Simulation summary

* BiCdO$_{3}$ (space group R3, no. 146): vdW-DF3-opt2 density 8.38 g/cm³, energy above competing phases -2 meV/atom
* CaClNSr (space group R3m, no. 160), gap: G0W0: the Bethe-Salpeter equation (on r2SCAN's bands) binding energy of the lowest singlet exciton by the Bethe-Salpeter equation 0.552 eV, separation of the first bright exciton from the lowest singlet 37 meV, separation of the lowest singlet from the first that isn't dark 37 meV, total oscillator strength of the first bright exciton 0.81 per nm³, best-polarised oscillator strength of the first bright exciton 1.2 per nm³, height of the lowest singlet exciton above the lowest triplet 41.8 meV